Calculated properties

[PBEsol] Si: the Si(001) surface with 3 Cl added and 2 Si removed, structure 308fe4: energy from the start = -0.40 eV